The initial uptake of Mo(C6H6)2 with no inhibitor on adsorbate-free Mo(110) against model SiOCH (methylated a-SiO2, 2.8 Si-bound CH3 and 1.4 OH per square nanometre) (10 Pa precursor partial pressure) was studied in transition-state theory on rev-vdW-DF2//r2SCAN+rVV10 (no better than guessing on published processes) (remark: this method missed its lab check on sticking probabilities; first steps on ideal surfaces, not a film's selectivity; one patch of a glass that a learned potential made; the slab may have a lower form; this approach missed its lab check on selectivity; uptake on Mo(110) may be too high; uptake on SiOCH may be too low), where its base-10 logarithm of the uptake rate on Mo(110) relative to SiOCH at 150 °C equals 14.7.